Simulation summary

| formula | symmetry | case | functional | average DOS within approximately ±0.4 eV of the Fermi level [states/eV per atom] |
|---|---|---|---|---|
| trigonal HfGe2 | P3_212 | hafnium-site scandium (ScHf), substitution level 1/9 | r²SCAN | 0.372 |